crystal & symmetry & case & method & mean isomer shift against α-iron [mm/s] \\
\hline
C₁₂H₁₆Fe₂N₄O₂S₂ & No. 9 & 57Fe Mössbauer spectrum & r²SCAN+rVV10 & -0.16 \\